Relaxed structures from a DFT study of these cases:
- P on Si's site with added H near the interface of HfO2/SiO2 on Si(001)
- P on Si's site near the interface of HfO2/SiO2 on Si(001)

They can include metastable forms and reference structures, such as a clean host or a free molecule. Learned potentials proposed many of the starting structures, and made any amorphous part.

A periodic cell (H4Hf33O130PSi121, charge -1), relaxed in r2SCAN:
289
Lattice="10.8885 0 0 0 10.8885 0 1.0762 -0.3654 37.9438" pbc="T T T"
O 2.869 2.718 0.123
O 8.335 8.097 0.178
Si 4.048 3.843 0.299
Si 9.475 9.256 0.276
Si 1.608 1.725 0.429
Si 2.02 7.042 0.389
Si 4.119 9.377 0.44
Si 7.215 6.963 0.509
Si 7.522 1.787 0.585
Si 9.192 3.566 0.624
Si 2.838 0.042 1.631
Si 0.256 8.137 1.559
Si 8.495 0.007 1.729
Si 5.686 2.77 1.671
Si 3.041 5.452 1.734
Si 8.319 5.376 1.813
Si 5.65 8.184 1.762
Si 0.117 2.754 1.868
Si 4.282 1.368 2.999
Si 9.796 6.784 3.019
Si 1.542 9.522 3.022
Si 1.575 4.147 3.093
Si 7.048 9.562 3.072
Si 9.798 1.283 3.212
Si 6.938 4.095 3.181
Si 4.357 6.793 3.15
Si 5.642 0.016 4.407
Si 2.94 2.728 4.401
Si 2.926 8.179 4.407
Si 8.419 8.155 4.394
Si 8.362 2.696 4.458
Si 0.226 5.479 4.463
Si 0.27 10.827 4.517
Si 5.657 5.458 4.56
Si 1.621 1.362 5.82
Si 6.996 1.354 5.808
Si 4.262 4.068 5.83
Si 9.745 4.079 5.803
Si 1.583 6.835 5.808
Si 7.074 6.828 5.837
Si 4.297 9.531 5.793
Si 9.75 9.486 5.824
Si 8.375 -0.015 7.139
Si 2.966 0.006 7.192
Si 0.226 2.718 7.161
Si 5.649 2.718 7.163
Si 8.408 5.438 7.192
Si 2.922 5.459 7.16
Si 0.219 8.146 7.19
Si 5.674 8.183 7.168
Si 9.727 1.349 8.506
Si 1.576 4.103 8.527
Si 7.009 4.072 8.525
Si 4.304 6.798 8.521
Si 1.583 9.513 8.531
Si 7.044 9.538 8.539
Si 4.329 1.371 8.559
Si 9.76 6.797 8.572
Si 11.068 -0.034 9.85
Si 5.707 0.013 9.904
Si 8.353 2.695 9.869
Si 2.971 2.774 9.863
Si 5.66 5.436 9.885
Si 11.112 5.431 9.921
Si 2.965 8.163 9.879
Si 8.386 8.168 9.902
Si 1.579 1.364 11.092
Si 9.682 4.065 11.215
Si 7.007 6.804 11.247
Si 4.367 9.506 11.223
Si 7.043 1.36 11.326
Si 4.335 4.094 11.306
Si 1.611 6.811 11.261
Si 9.717 9.527 11.296
Si 2.983 0.062 12.399
Si 11.069 2.638 12.417
Si 8.354 5.446 12.57
Si 2.992 5.499 12.641
Si 5.694 8.174 12.635
Si 11.12 8.165 12.602
Si 8.346 -0.054 12.714
Si 5.682 2.725 12.687
Si 1.53 4.018 13.709
Si 1.693 9.594 13.759
Si 4.275 1.295 13.933
Si 9.816 1.31 13.921
Si 9.737 6.784 13.938
Si 7.081 4.084 14.05
Si 4.24 6.985 14.07
Si 7.003 9.463 14.162
Si 2.614 2.486 15.04
Si 0.568 0.173 15.14
Si 10.95 5.159 15.069
Si 8.79 2.943 15.183
P 5.841 5.746 15.211
Si 3.288 8.804 15.244
Si 5.098 10.393 15.234
Si 8.221 7.811 15.41
O 1.571 1.373 15.642
O 9.882 4.06 15.734
O 6.997 6.7 15.723
H 0.858 5.807 16.139
O 3.076 3.311 16.378
O 8.225 2.15 16.513
O 11.167 10.24 16.548
H 5.406 -0.045 16.625
O 5.14 5.388 16.602
O 2.475 8.638 16.711
O 8.826 8.031 16.942
Si 1.255 9.365 17.515
O 6.516 3.572 17.822
Si 2.609 3.386 17.915
Si 7.886 2.712 17.98
Si 5.348 4.651 18.048
O 10.026 5.907 17.993
O 1.09 3.985 18.071
Si 9.753 7.495 18.17
O 11.175 8.262 18.214
O 9.241 3.458 18.516
O 2.706 1.925 18.585
O 3.857 4.244 18.559
Si 10.516 4.49 18.625
O 1.922 10.279 18.687
O 7.418 1.545 18.98
O 5.964 5.587 19.225
Si 2.061 0.779 19.505
O 8.98 7.737 19.617
O 0.571 1.325 19.889
O 6.662 10.097 19.98
Si 7.528 0.572 20.246
O 10.737 4.745 20.205
O 9.127 0.286 20.415
Si 6.379 5.212 20.753
O 2.921 0.587 20.863
Si 10.386 1.059 21.039
O 7.822 4.56 21.054
Si 9.184 8.001 21.204
Hf 5.988 8.819 21.296
O 5.27 4.187 21.391
O 6.363 6.678 21.469
O 10.347 8.968 21.579
O 7.083 1.22 21.652
O 3.237 5.777 21.65
Hf 9.714 4.483 21.797
O 10.017 2.435 21.895
O 4.137 8.251 21.881
O 7.842 8.577 22.04
O 9.316 6.593 22.068
O 1.537 7.715 22.142
O 2.852 3.157 22.15
Si 3.884 4.386 22.169
O 11.031 0.297 22.322
Si 3.001 7.203 22.361
O 5.381 10.294 22.57
Hf 3.143 1.047 22.766
O 11.281 4.824 23.133
Hf 0.678 9.252 23.112
Hf 7.568 6.642 23.306
O 2.573 9.973 23.283
Hf 6.572 0.858 23.533
O 4.897 1.97 23.576
O 1.585 1.829 23.715
O 3.835 4.618 23.829
O 6.457 5.017 23.805
Hf 10.428 1.558 23.942
O 8.848 4.874 23.939
O 8.401 1.993 24.007
O 3.332 7.221 24.037
O 5.868 7.621 24.022
Hf 4.427 9.206 24.115
Hf 1.841 3.842 24.157
O 11.446 7.844 24.65
Hf 10.416 6.045 24.716
O 10.629 10.621 24.726
O 8.708 7.456 24.771
O 6.214 10.152 24.887
Hf 7.495 3.62 25.003
Hf 5.03 5.934 24.974
O 3.713 0.344 25.055
O 10.996 3.082 25.249
O 1.368 5.494 25.45
O 6.572 1.68 25.542
Hf 4.533 2.204 25.713
O 2.71 3.026 25.886
O 5.578 4.021 25.919
Hf 2.144 7.327 25.999
O 3.706 8.779 26.021
O 6.688 6.283 26.317
O 3.747 6.031 26.497
O 8.598 9.78 26.514
O 9.781 6.009 26.595
Hf 6.812 -0.234 26.751
O 1.454 0.787 26.845
Hf 8.291 7.593 26.771
Hf 10.517 10.434 26.782
O 7.986 3.767 26.898
O 1.273 9.13 26.862
Hf 3.016 10.48 26.901
O 9.922 1.465 27.033
Hf 0.934 2.726 27.149
O 4.686 0.897 27.349
O 6.489 8.829 27.555
Hf 6.502 4.924 27.885
O 9.965 7.953 28.014
O 1.935 6.913 28.061
O 7.261 1.144 28.186
O 10.384 3.927 28.193
O 2.237 3.799 28.311
Hf 8.871 2.507 28.376
O 4.901 3.678 28.45
Hf 3.37 5.483 28.488
O 8.016 6.182 28.539
Hf 9.949 5.867 28.745
O 5.216 6.401 28.839
O 2.768 9.729 28.865
O 10.615 10.344 28.867
Hf 0.825 8.521 28.974
Hf 5.593 1.889 29.205
O 0.92 1.879 29.345
O 7.295 3.482 29.401
Hf 5.76 8.34 29.389
O 5.405 10.499 29.661
O 3.722 1.518 29.891
O 11.063 6.945 30.105
Hf 2.352 2.983 30.199
O 9.274 1.888 30.265
O 2.898 5.122 30.374
O 7.372 8.211 30.371
Hf 3.6 10.374 30.522
Hf 10.895 0.499 30.582
O 9.537 4.672 30.739
O 4.401 8.483 30.887
O 0.913 9.369 30.882
O 5.847 2.512 31.237
Hf 7.925 3.255 31.397
O 1.938 0.865 31.602
O 1.053 3.696 31.654
Si 7.708 8.411 31.94
Si 10.574 4.511 31.961
O 3.504 3.392 32.065
O 7.07 4.936 32.08
Hf 11.163 7.879 32.149
O 9.171 7.849 32.191
O 9.878 0.103 32.272
O 2.394 7.22 32.256
O 7.463 9.959 32.311
Si 4.829 2.606 32.517
Hf 2.514 5.192 32.466
O 7.807 1.713 32.618
O 11.235 5.824 32.618
O 3.2 9.844 32.695
O 6.502 7.597 32.761
Si 8.407 0.255 32.926
O 4.253 1.119 32.869
O 4.724 5.953 32.943
Si 2.737 0.483 32.994
Hf 4.051 7.96 32.967
O 9.758 3.6 33.066
Si 6.374 5.943 33.103
O 5.438 3.315 33.851
O 11.183 8.725 33.934
O 1.919 0.783 34.315
O 2.442 5.209 34.422
O 8.262 0.074 34.546
O 7.182 5.84 34.513
Si 9.981 3.443 34.735
O 3.41 7.624 34.814
O 11.508 2.886 35.065
O 8.783 2.513 35.247
O 9.25 7.468 35.238
O 3.485 2.538 35.319
O 9.634 4.918 35.279
Si 5.113 2.796 35.388
Si 10.746 8.141 35.374
O 6.199 1.566 35.516
Si 1.954 1.956 35.454
Si 8.48 6.062 35.488
Si 2.441 6.458 35.454
Si 7.812 1.244 35.572
O 11.817 6.977 35.714
O 5.443 3.799 36.627
O 10.811 9.217 36.613
O 1.867 1.265 36.912
O 2.869 5.896 36.912
O 7.863 5.991 36.984
O 8.165 0.787 37.066
H 10.738 3.614 37.227
H 5.844 9.585 37.172
O 4.117 7.876 37.886

A periodic cell (H4Hf33O130PSi121, net moment 1 μB), relaxed in r2SCAN:
289
Lattice="10.8885 0 0 0 10.8885 0 1.0762 -0.3654 37.9438" pbc="T T T"
O 2.861 2.722 0.129
O 8.322 8.107 0.184
Si 4.04 3.848 0.276
Si 9.467 9.261 0.252
Si 1.598 1.727 0.405
Si 2.01 7.039 0.363
Si 4.11 9.378 0.405
Si 7.205 6.964 0.484
Si 7.518 1.789 0.554
Si 9.189 3.569 0.59
Si 0.248 8.138 1.529
Si 2.832 0.043 1.598
Si 5.681 2.77 1.639
Si 8.49 0.011 1.704
Si 3.034 5.454 1.709
Si 5.639 8.187 1.733
Si 0.108 2.757 1.843
Si 8.315 5.375 1.78
Si 4.277 1.367 2.962
Si 9.791 6.784 2.984
Si 1.536 9.521 2.985
Si 7.04 9.563 3.038
Si 1.568 4.148 3.061
Si 6.936 4.092 3.143
Si 4.349 6.793 3.119
Si 9.791 1.285 3.183
Si 5.634 0.017 4.373
Si 2.936 2.726 4.366
Si 8.355 2.696 4.43
Si 0.22 5.48 4.43
Si 2.917 8.18 4.374
Si 8.41 8.153 4.359
Si 5.655 5.452 4.52
Si 0.264 10.825 4.482
Si 1.614 1.358 5.78
Si 6.986 1.352 5.772
Si 4.262 4.068 5.79
Si 9.74 4.079 5.766
Si 1.573 6.837 5.773
Si 7.067 6.818 5.795
Si 4.289 9.53 5.754
Si 9.742 9.485 5.785
Si 8.366 -0.017 7.102
Si 0.221 2.716 7.122
Si 5.641 2.715 7.133
Si 2.922 5.462 7.119
Si 5.665 8.171 7.122
Si 2.955 0.003 7.156
Si 8.402 5.434 7.162
Si 0.21 8.149 7.159
Si 9.722 1.345 8.465
Si 4.32 1.361 8.522
Si 1.577 4.105 8.473
Si 7.003 4.066 8.496
Si 4.298 6.798 8.487
Si 9.754 6.796 8.538
Si 1.574 9.514 8.502
Si 7.03 9.525 8.485
Si 11.057 -0.033 9.83
Si 8.352 2.683 9.846
Si 2.959 2.776 9.828
Si 5.695 -0.013 9.859
Si 5.651 5.434 9.858
Si 11.127 5.434 9.876
Si 2.956 8.164 9.863
Si 8.362 8.165 9.871
Si 1.567 1.373 11.066
Si 9.708 4.068 11.163
Si 1.611 6.801 11.242
Si 6.986 6.806 11.223
Si 4.353 9.515 11.215
Si 7.036 1.31 11.272
Si 4.327 4.086 11.269
Si 9.701 9.519 11.264
Si 2.971 0.09 12.405
Si 11.062 2.648 12.429
Si 8.364 5.447 12.535
Si 5.691 2.694 12.625
Si 2.996 5.485 12.643
Si 11.107 8.162 12.575
Si 8.328 -0.071 12.718
Si 5.671 8.153 12.661
Si 1.525 4.027 13.719
Si 1.62 9.642 13.731
Si 4.289 1.32 13.934
Si 9.773 1.331 13.928
Si 7.082 4.064 13.912
Si 9.736 6.789 13.919
Si 4.243 6.931 14.115
Si 6.98 9.448 14.184
Si 2.633 2.52 15.075
Si 10.936 5.169 15.08
Si 0.541 0.214 15.174
Si 8.714 2.976 15.193
Si 3.214 8.82 15.201
Si 5.066 10.399 15.246
Si 8.23 7.774 15.45
O 1.584 1.388 15.632
O 9.841 4.076 15.694
O 7.108 6.54 15.675
P 5.547 6.893 16.033
H 0.837 5.805 16.158
O 3.063 3.348 16.411
O 8.147 2.205 16.52
H 5.342 -0.068 16.649
O 11.156 10.274 16.568
O 2.44 8.677 16.679
O 5.063 5.584 16.814
O 8.847 8.045 16.958
Si 1.243 9.387 17.537
O 6.46 3.638 17.837
Si 7.822 2.767 18.003
Si 2.588 3.392 17.957
O 10.033 5.918 17.995
O 1.06 3.979 18.082
Si 5.3 4.71 18.158
Si 9.757 7.501 18.2
O 11.177 8.273 18.221
O 9.201 3.491 18.506
O 2.685 1.911 18.573
O 3.821 4.232 18.639
Si 10.492 4.498 18.65
O 1.924 10.282 18.702
O 7.37 1.587 18.991
O 5.945 5.604 19.338
Si 2.057 0.783 19.531
O 8.976 7.739 19.633
O 0.566 1.327 19.904
O 6.656 10.117 19.987
O 10.718 4.753 20.221
Si 7.509 0.602 20.254
O 9.112 0.326 20.4
Si 6.385 5.212 20.849
O 2.923 0.599 20.879
Si 10.374 1.074 21.053
O 7.828 4.554 21.105
Si 9.188 8.013 21.223
Hf 5.996 8.837 21.314
O 5.281 4.173 21.46
O 6.38 6.69 21.539
O 10.367 8.975 21.558
O 7.074 1.243 21.663
O 3.254 5.781 21.667
Hf 9.72 4.496 21.839
O 10.022 2.451 21.911
O 4.147 8.256 21.887
O 9.318 6.611 22.09
O 1.547 7.72 22.145
O 7.855 8.605 22.055
O 2.844 3.166 22.176
Si 3.881 4.388 22.206
O 11.005 0.3 22.334
Si 3.011 7.209 22.372
O 5.385 10.305 22.581
Hf 3.143 1.055 22.792
Hf 0.681 9.254 23.114
O 11.291 4.844 23.153
Hf 7.579 6.668 23.35
O 2.57 9.978 23.287
Hf 6.572 0.875 23.547
O 4.895 1.983 23.592
O 1.577 1.829 23.729
O 6.466 5.036 23.825
O 3.83 4.625 23.861
Hf 10.423 1.557 23.962
O 8.4 2.007 24.016
O 8.856 4.892 23.962
O 3.341 7.231 24.047
O 5.875 7.643 24.058
Hf 4.43 9.217 24.129
Hf 1.836 3.845 24.18
Hf 10.425 6.057 24.742
O 11.46 7.849 24.654
O 10.627 10.618 24.734
O 8.73 7.482 24.8
O 6.213 10.169 24.896
Hf 7.497 3.632 25.018
Hf 5.035 5.947 24.991
O 3.708 0.355 25.057
O 10.993 3.092 25.26
O 1.374 5.5 25.474
O 6.574 1.692 25.555
Hf 4.536 2.219 25.727
O 2.708 3.026 25.901
O 5.58 4.032 25.933
Hf 2.15 7.337 26.01
O 3.709 8.792 26.032
O 6.698 6.287 26.328
O 3.753 6.045 26.511
O 8.595 9.789 26.53
O 9.785 6.013 26.617
Hf 6.809 -0.229 26.763
O 1.447 0.792 26.848
Hf 8.291 7.606 26.794
Hf 10.514 10.437 26.789
O 7.989 3.774 26.911
O 1.272 9.135 26.869
Hf 3.012 10.491 26.906
O 9.917 1.47 27.033
Hf 0.93 2.731 27.16
O 4.684 0.902 27.354
O 6.487 8.83 27.559
Hf 6.502 4.93 27.898
O 9.963 7.961 28.029
O 1.938 6.921 28.072
O 7.259 1.147 28.196
O 10.382 3.928 28.206
O 2.234 3.806 28.319
Hf 8.869 2.509 28.38
O 4.898 3.679 28.454
Hf 3.369 5.487 28.494
O 8.015 6.186 28.555
Hf 9.947 5.868 28.756
O 5.216 6.401 28.849
O 2.764 9.735 28.866
O 10.614 10.35 28.873
Hf 0.827 8.527 28.978
Hf 5.59 1.892 29.207
O 0.918 1.881 29.347
O 7.292 3.483 29.407
Hf 5.756 8.341 29.391
O 5.401 10.497 29.66
O 3.72 1.519 29.897
O 11.064 6.949 30.114
Hf 2.35 2.983 30.2
O 9.272 1.894 30.274
O 2.898 5.125 30.38
O 7.371 8.213 30.369
Hf 3.597 10.375 30.522
Hf 10.892 0.503 30.585
O 9.53 4.677 30.742
O 4.395 8.483 30.89
O 0.914 9.374 30.885
O 5.844 2.51 31.239
Hf 7.921 3.255 31.397
O 1.935 0.869 31.604
O 1.048 3.699 31.653
Si 7.702 8.413 31.937
Si 10.57 4.514 31.96
O 3.496 3.391 32.069
O 7.063 4.938 32.073
Hf 11.157 7.878 32.139
O 9.164 7.853 32.199
O 9.873 0.101 32.273
O 2.387 7.222 32.257
O 7.453 9.962 32.307
Si 4.823 2.606 32.512
Hf 2.507 5.195 32.459
O 7.801 1.716 32.627
O 11.228 5.825 32.623
O 3.198 9.846 32.697
O 6.494 7.599 32.757
Si 8.4 0.254 32.918
O 4.249 1.123 32.881
O 4.715 5.953 32.942
Si 2.735 0.483 32.992
Hf 4.046 7.962 32.959
O 9.752 3.6 33.063
Si 6.365 5.946 33.091
O 5.434 3.318 33.846
O 11.187 8.725 33.93
O 1.913 0.783 34.313
O 2.429 5.203 34.419
O 8.254 0.069 34.541
O 7.176 5.84 34.504
Si 9.973 3.443 34.725
O 3.405 7.622 34.816
O 11.499 2.888 35.064
O 9.247 7.469 35.237
O 3.478 2.541 35.325
O 8.778 2.513 35.253
O 9.628 4.917 35.279
Si 1.946 1.961 35.439
Si 5.105 2.798 35.373
Si 2.432 6.456 35.439
Si 10.745 8.14 35.359
O 6.19 1.569 35.519
Si 8.475 6.062 35.469
Si 7.804 1.243 35.555
O 11.813 6.981 35.727
O 5.435 3.805 36.615
O 10.8 9.223 36.6
O 1.855 1.269 36.903
O 2.861 5.883 36.901
O 7.853 5.993 36.969
O 8.154 0.777 37.052
H 5.837 9.582 37.138
H 10.752 3.624 37.204
O 4.106 7.875 37.872

A periodic cell (H4Hf33O130PSi121, net moment 1 μB), relaxed in r2SCAN:
289
Lattice="10.8885 0 0 0 10.8885 0 1.0762 -0.3654 37.9438" pbc="T T T"
O 2.87 2.712 0.138
O 8.334 8.094 0.194
Si 4.05 3.837 0.287
Si 9.478 9.251 0.263
Si 1.606 1.717 0.416
Si 2.02 7.032 0.373
Si 4.12 9.37 0.425
Si 7.216 6.954 0.497
Si 7.526 1.782 0.567
Si 9.197 3.562 0.607
Si 0.259 8.129 1.546
Si 2.84 0.035 1.619
Si 8.499 0.003 1.716
Si 5.69 2.763 1.657
Si 3.044 5.446 1.722
Si 5.65 8.177 1.75
Si 8.323 5.368 1.801
Si 0.118 2.748 1.857
Si 4.287 1.36 2.984
Si 9.8 6.777 3.005
Si 1.546 9.513 3.007
Si 1.577 4.14 3.077
Si 4.359 6.785 3.136
Si 7.051 9.556 3.055
Si 9.8 1.277 3.2
Si 6.943 4.086 3.167
Si 5.645 0.009 4.395
Si 2.944 2.72 4.387
Si 8.42 8.149 4.38
Si 2.929 8.171 4.398
Si 8.366 2.688 4.452
Si 5.661 5.449 4.547
Si 0.231 5.471 4.45
Si 0.272 10.819 4.504
Si 6.998 1.344 5.797
Si 1.623 1.354 5.806
Si 4.266 4.061 5.817
Si 9.751 4.073 5.791
Si 1.585 6.826 5.797
Si 7.076 6.819 5.823
Si 4.302 9.524 5.78
Si 9.751 9.479 5.81
Si 8.377 -0.023 7.132
Si 2.968 -0.001 7.181
Si 0.23 2.71 7.153
Si 5.651 2.71 7.155
Si 8.412 5.431 7.184
Si 2.924 5.45 7.153
Si 0.222 8.139 7.18
Si 5.678 8.174 7.16
Si 9.731 1.34 8.498
Si 4.332 1.361 8.549
Si 1.578 4.095 8.52
Si 7.012 4.063 8.517
Si 4.308 6.788 8.512
Si 1.585 9.507 8.521
Si 7.046 9.53 8.531
Si 9.764 6.789 8.563
Si 5.71 0.007 9.9
Si 11.072 -0.042 9.85
Si 8.356 2.685 9.869
Si 2.973 2.764 9.862
Si 5.663 5.427 9.883
Si 11.116 5.424 9.919
Si 2.965 8.155 9.877
Si 8.388 8.159 9.901
Si 1.581 1.356 11.095
Si 9.687 4.057 11.215
Si 7.007 6.796 11.245
Si 4.365 9.504 11.22
Si 7.044 1.348 11.325
Si 4.337 4.087 11.303
Si 1.611 6.802 11.259
Si 9.722 9.518 11.295
Si 2.984 0.055 12.413
Si 11.072 2.633 12.431
Si 8.355 5.441 12.584
Si 2.992 5.487 12.646
Si 5.698 8.168 12.643
Si 11.125 8.156 12.608
Si 8.347 -0.062 12.72
Si 5.681 2.714 12.695
Si 1.533 4.012 13.722
Si 1.696 9.582 13.77
Si 4.281 1.284 13.949
Si 9.814 1.302 13.93
Si 9.744 6.778 13.949
Si 7.072 4.079 14.058
Si 4.252 6.959 14.077
Si 7.004 9.46 14.173
Si 2.62 2.481 15.062
Si 10.956 5.155 15.089
Si 0.569 0.161 15.161
Si 8.785 2.93 15.207
P 5.848 5.738 15.239
Si 3.292 8.785 15.265
Si 5.105 10.386 15.263
Si 8.231 7.809 15.433
O 1.573 1.363 15.644
O 9.88 4.054 15.726
O 7.007 6.693 15.729
H 0.864 5.801 16.158
O 3.072 3.311 16.389
O 8.23 2.133 16.528
O 5.138 5.391 16.616
O 11.173 10.224 16.558
H 5.409 -0.055 16.654
O 2.479 8.633 16.72
O 8.839 8.026 16.951
Si 1.259 9.356 17.54
O 6.521 3.571 17.795
Si 2.609 3.38 17.935
Si 7.885 2.706 17.999
O 10.03 5.897 17.99
O 1.091 3.982 18.075
Si 5.354 4.642 18.067
Si 9.759 7.483 18.19
O 11.183 8.247 18.22
O 9.244 3.453 18.514
O 2.708 1.913 18.585
O 3.863 4.234 18.566
Si 10.518 4.485 18.645
O 1.931 10.276 18.694
O 7.399 1.549 18.992
O 5.978 5.577 19.23
Si 2.067 0.774 19.524
O 8.979 7.729 19.621
O 0.575 1.318 19.895
O 6.661 10.09 19.981
O 10.74 4.745 20.215
Si 7.526 0.565 20.256
O 9.129 0.288 20.398
Si 6.39 5.208 20.767
O 2.931 0.58 20.872
Si 10.385 1.055 21.043
O 7.83 4.549 21.05
Si 9.189 7.998 21.212
Hf 5.992 8.82 21.312
O 5.276 4.184 21.392
O 6.377 6.679 21.469
O 3.243 5.77 21.648
O 10.361 8.962 21.562
O 7.091 1.209 21.662
Hf 9.716 4.477 21.816
O 10.018 2.432 21.895
O 4.139 8.243 21.867
O 7.852 8.581 22.047
O 9.318 6.591 22.069
O 1.542 7.707 22.14
O 2.862 3.149 22.152
Si 3.89 4.38 22.173
O 11.021 0.288 22.325
Si 3.006 7.197 22.358
O 5.376 10.296 22.577
Hf 3.154 1.041 22.782
O 11.289 4.821 23.134
Hf 0.682 9.243 23.111
Hf 7.576 6.646 23.317
O 2.573 9.965 23.283
Hf 6.576 0.853 23.546
O 4.906 1.971 23.585
O 1.587 1.822 23.712
O 3.839 4.616 23.83
O 6.465 5.018 23.802
Hf 10.431 1.549 23.95
O 8.855 4.87 23.936
O 8.405 1.99 24.009
O 3.339 7.22 24.034
O 5.872 7.624 24.017
Hf 4.427 9.203 24.122
Hf 1.847 3.835 24.16
O 11.453 7.836 24.648
Hf 10.424 6.038 24.723
O 10.634 10.611 24.726
O 8.719 7.453 24.776
O 6.217 10.147 24.892
Hf 7.498 3.616 25.004
Hf 5.036 5.932 24.973
O 3.715 0.341 25.051
O 11.001 3.078 25.248
O 6.579 1.675 25.549
O 1.376 5.487 25.453
Hf 4.54 2.203 25.724
O 2.715 3.018 25.885
O 5.583 4.019 25.913
Hf 2.149 7.321 26
O 3.711 8.775 26.023
O 6.695 6.276 26.313
O 3.754 6.028 26.496
O 8.602 9.772 26.516
O 9.787 6 26.599
Hf 6.816 -0.245 26.758
O 1.456 0.781 26.843
Hf 8.295 7.588 26.776
Hf 10.52 10.427 26.782
O 7.991 3.76 26.897
O 1.276 9.123 26.861
Hf 3.017 10.475 26.902
O 9.924 1.459 27.028
Hf 0.936 2.72 27.149
O 4.689 0.886 27.349
O 6.496 8.815 27.556
Hf 6.506 4.917 27.883
O 9.968 7.944 28.017
O 1.939 6.905 28.061
O 7.266 1.134 28.189
O 10.387 3.918 28.195
O 2.242 3.79 28.311
Hf 8.874 2.499 28.374
O 4.906 3.661 28.437
Hf 3.372 5.475 28.484
O 8.019 6.174 28.539
Hf 9.952 5.858 28.747
O 5.219 6.388 28.838
O 2.769 9.721 28.862
O 10.618 10.336 28.866
Hf 0.829 8.514 28.972
Hf 5.597 1.879 29.203
O 0.923 1.87 29.343
O 7.297 3.474 29.399
Hf 5.764 8.327 29.388
O 5.407 10.484 29.656
O 3.727 1.508 29.893
O 11.067 6.937 30.108
Hf 2.355 2.972 30.196
O 9.277 1.882 30.266
O 2.905 5.112 30.372
O 7.376 8.199 30.37
Hf 3.603 10.362 30.518
Hf 10.898 0.491 30.58
O 9.537 4.665 30.738
O 4.402 8.471 30.886
O 0.918 9.362 30.88
O 5.85 2.503 31.235
Hf 7.927 3.246 31.393
O 1.941 0.858 31.601
O 1.056 3.69 31.65
Si 7.71 8.403 31.939
Si 10.577 4.504 31.958
O 3.505 3.383 32.066
O 7.073 4.927 32.078
Hf 11.165 7.869 32.14
O 9.173 7.843 32.197
O 9.881 0.093 32.271
O 2.396 7.212 32.255
O 7.463 9.952 32.309
Si 4.831 2.597 32.512
Hf 2.516 5.185 32.458
O 7.81 1.707 32.622
O 11.236 5.816 32.618
O 3.205 9.836 32.694
O 6.503 7.589 32.761
Si 8.409 0.246 32.919
O 4.256 1.114 32.877
O 4.725 5.944 32.943
Si 2.742 0.474 32.99
Hf 4.055 7.952 32.959
O 9.763 3.592 33.064
Si 6.376 5.936 33.097
O 5.44 3.308 33.848
O 11.192 8.713 33.932
O 1.923 0.775 34.313
O 2.439 5.197 34.419
O 8.265 0.064 34.542
O 7.184 5.832 34.511
Si 9.983 3.435 34.727
O 3.413 7.614 34.814
O 11.508 2.878 35.07
O 9.255 7.46 35.244
O 3.487 2.531 35.329
O 8.787 2.507 35.252
O 9.638 4.909 35.28
Si 1.956 1.949 35.445
Si 5.114 2.788 35.379
Si 2.442 6.448 35.443
Si 10.753 8.13 35.365
O 6.2 1.56 35.52
Si 8.483 6.053 35.477
Si 7.814 1.236 35.56
O 11.822 6.971 35.727
O 5.444 3.791 36.623
O 10.81 9.21 36.609
O 1.867 1.258 36.909
O 2.873 5.881 36.906
O 7.867 5.982 36.979
O 8.165 0.776 37.059
H 10.756 3.62 37.22
H 5.849 9.579 37.16
O 4.117 7.869 37.885
